Computed values

Q: What does r2SCAN+rVV10 give for LaTlSn2 (space group P4/mmm, tetragonal)?
A: The ratio of the second-largest to the largest principal plasma energy is 1, the solar absorptance α_s (flat surface) is 27 %, the daylight transmittance at a film thickness of 200 nm is 0.00 %, the plasmonic quality factor −ε_1/ε_2 at 555 nm is 0.78, the reflectance at 555 nm is 69 % and the reflectance contrast between polarisations at 555 nm is 4 points.

Task: estimate the r2SCAN result for Ca2Al3Ge (space group Cm, monoclinic).
Answer: ratio of the second-largest to the largest principal plasma energy 0.95, solar absorptance α_s (flat surface) 44 %, daylight transmittance at a film thickness of 10 nm 21 %, plasmonic quality factor −ε_1/ε_2 at 532 nm 0.00, reflectance at 532 nm 53 % and reflectance contrast between polarisations at 532 nm 11 points

Task: estimate the r2SCAN result for Pt5Te4 (space group P21/c, monoclinic).
Answer: ratio of the second-largest to the largest principal plasma energy 0.98, solar absorptance α_s (flat surface) 41 %, daylight transmittance at a film thickness of 10 nm 25 %, plasmonic quality factor −ε_1/ε_2 at 633 nm 0.17, reflectance at 633 nm 58 % and reflectance contrast between polarisations at 633 nm 5 points

Q: What does r2SCAN+rVV10 give for Sc4P3S (space group Cmmm)?
A: The ratio of the second-largest to the largest principal plasma energy is 1, the solar absorptance α_s (flat surface) is 60 %, the daylight transmittance at a film thickness of 10 nm is 41 %, the plasmonic quality factor −ε_1/ε_2 at 1550 nm is 3.28, the reflectance at 1550 nm is 86 % and the reflectance contrast between polarisations at 1550 nm is 1 points.

Task: estimate the r2SCAN result for MgNi4Al3 (space group R-3m, rhombohedral).
Answer: ratio of the second-largest to the largest principal plasma energy 1, solar absorptance α_s (flat surface) 37 %, daylight transmittance at a film thickness of 10 nm 41.9 %, plasmonic quality factor −ε_1/ε_2 at 555 nm 0.00, reflectance at 555 nm 39 % and reflectance contrast between polarisations at 555 nm 0 points

Task: estimate the r2SCAN result for TlSn3Te4 (space group Cmmm, orthorhombic).
Answer: ratio of the second-largest to the largest principal plasma energy 0.99, solar absorptance α_s (flat surface) 40 %, daylight transmittance at a film thickness of 200 nm 0.00 %, plasmonic quality factor −ε_1/ε_2 at 555 nm 0.27, reflectance at 555 nm 65 % and reflectance contrast between polarisations at 555 nm 4 points

Q: What does r2SCAN+rVV10 give for YPtBi (space group F-43m) (remark: only rough, in a semimetal)?
A: The ratio of the second-largest to the largest principal plasma energy is 1.

Q: What does r2SCAN give for Hf6FeGa2 (space group P-62m, hexagonal)?
A: The ratio of the second-largest to the largest principal plasma energy is 0.42, the solar absorptance α_s (flat surface) is 45 %, the daylight transmittance at a film thickness of 10 nm is 26 %, the plasmonic quality factor −ε_1/ε_2 at 633 nm is 0.00, the reflectance at 633 nm is 47 % and the reflectance contrast between polarisations at 633 nm is 1 points.

Task: estimate the r2SCAN result for Nb5S2 (space group I4/mmm, tetragonal).
Answer: ratio of the second-largest to the largest principal plasma energy 1, solar absorptance α_s (flat surface) 38 %, daylight transmittance at a film thickness of 10 nm 21 %, plasmonic quality factor −ε_1/ε_2 at 633 nm 0.16, reflectance at 633 nm 59 % and reflectance contrast between polarisations at 633 nm 9 points

Task: estimate the r2SCAN result for Cu3Cr3Te8 (space group R-3m).
Answer: ratio of the second-largest to the largest principal plasma energy 1, solar absorptance α_s (flat surface) 56 %, daylight transmittance at a film thickness of 10 nm 39 %, plasmonic quality factor −ε_1/ε_2 at 633 nm 0.00, reflectance at 633 nm 36 % and reflectance contrast between polarisations at 633 nm 2 points

Task: estimate the r2SCAN result for YNi2B2C (yttrium nickel borocarbide) (space group I4/mmm, tetragonal).
Answer: ratio of the second-largest to the largest principal plasma energy 1, solar absorptance α_s (flat surface) 45 %, daylight transmittance at a film thickness of 10 nm 25 %, plasmonic quality factor −ε_1/ε_2 at 633 nm 0.00, reflectance at 633 nm 52 % and reflectance contrast between polarisations at 633 nm 4 points

Task: estimate the r2SCAN result for ErCo2Si2 (space group I4/mmm, tetragonal).
Answer: ratio of the second-largest to the largest principal plasma energy 0.68, solar absorptance α_s (flat surface) 45 %, daylight transmittance at a film thickness of 10 nm 38 %, plasmonic quality factor −ε_1/ε_2 at 633 nm 0.22, reflectance at 633 nm 50 % and reflectance contrast between polarisations at 633 nm 25 points

Task: estimate the r2SCAN result for Ta5Ge3B (space group P63/mcm, hexagonal).
Answer: ratio of the second-largest to the largest principal plasma energy 0.79, solar absorptance α_s (flat surface) 41 %, daylight transmittance at a film thickness of 10 nm 22 %, plasmonic quality factor −ε_1/ε_2 at 633 nm 0.00, reflectance at 633 nm 55 % and reflectance contrast between polarisations at 633 nm 9 points

Q: What does r2SCAN give for Y4In2O (space group I4/mmm) (remark: only rough, in a semimetal)?
A: The ratio of the second-largest to the largest principal plasma energy is 0.92.

Task: estimate the r2SCAN result for Ca8Mn3N8 (space group C2/m, monoclinic) (remark: only rough, in a semimetal).
Answer: ratio of the second-largest to the largest principal plasma energy 0.20

Q: What does r2SCAN+D4 give for Sc4SbTe3 (space group P63/mmc, hexagonal)?
A: The ratio of the second-largest to the largest principal plasma energy is 1 and the solar absorptance α_s (flat surface) is 60 %.

Task: estimate the r2SCAN result for Sc4Co4Ge7 (space group I4/mmm, tetragonal).
Answer: ratio of the second-largest to the largest principal plasma energy 0.62, solar absorptance α_s (flat surface) 47 %, daylight transmittance at a film thickness of 10 nm 28 %, plasmonic quality factor −ε_1/ε_2 at 633 nm 0.00, reflectance at 633 nm 46 % and reflectance contrast between polarisations at 633 nm 4 points

Task: estimate the r2SCAN result for AlNb3N4 (space group Pm-3m, cubic).
Answer: ratio of the second-largest to the largest principal plasma energy 1, solar absorptance α_s (flat surface) 13 %, daylight transmittance at a film thickness of 10 nm 48 %, plasmonic quality factor −ε_1/ε_2 at 633 nm 4.99, reflectance at 633 nm 92 % and reflectance contrast between polarisations at 633 nm 0 points

Task: estimate the r2SCAN+rVV10 result for ScRh6P4 (space group P-6, hexagonal).
Answer: ratio of the second-largest to the largest principal plasma energy 0.54, solar absorptance α_s (flat surface) 49 %, daylight transmittance at a film thickness of 10 nm 21 %, plasmonic quality factor −ε_1/ε_2 at 633 nm 0.00, reflectance at 633 nm 48 % and reflectance contrast between polarisations at 633 nm 6 points

Q: What does r2SCAN give for Fe2Co3Si (space group Cmmm)?
A: The ratio of the second-largest to the largest principal plasma energy is 0.99, the solar absorptance α_s (flat surface) is 43 %, the daylight transmittance at a film thickness of 10 nm is 22 %, the plasmonic quality factor −ε_1/ε_2 at 633 nm is 0.00, the reflectance at 633 nm is 52 % and the reflectance contrast between polarisations at 633 nm is 4 points.

Q: What does r2SCAN give for Sb10Se3 (space group R-3m, rhombohedral) (remark: only rough, in a semimetal)?
A: The ratio of the second-largest to the largest principal plasma energy is 1.

Q: What does r2SCAN give for sudburyite (palladium antimonide) (space group P63/mmc, hexagonal)?
A: The ratio of the second-largest to the largest principal plasma energy is 1, the solar absorptance α_s (flat surface) is 28 %, the daylight transmittance at a film thickness of 10 nm is 29 %, the plasmonic quality factor −ε_1/ε_2 at 633 nm is 1.00, the reflectance at 633 nm is 73 % and the reflectance contrast between polarisations at 633 nm is 7 points.

Q: What does r2SCAN give for Ba4InO (space group Cmcm, orthorhombic) (remark: only rough, in a semimetal)?
A: The ratio of the second-largest to the largest principal plasma energy is 0.91.

Q: What does r2SCAN+rVV10 give for stannite Cu2ZnGeTe4 (remark: only rough, in a semimetal)?
A: The ratio of the second-largest to the largest principal plasma energy is 1.